AgMgP in #129 by BEEF-vdW -> bulk modulus B0 75 GPa